According to DFT-r2SCAN, interstitial I in BaNiGe in Pnma has an I binding energy (one added atom) of -0.63 eV, a ΔV on adding one I atom of 47.1 Å³ and an I-induced change in net cell magnetic moment (one atom added) of 0.00 Bohr magnetons.
According to r2SCAN+rVV10, the point defect I_i in ordered CdTe0.5Se0.5 in P-4m2 (remark: with the framework broken) has an I binding energy (one added atom) of -1.83 eV.
According to DFT-r2SCAN, interstitial I in PdGe64 in R-3m (remark: with the framework broken) has an I binding energy (one added atom) of -3.80 eV.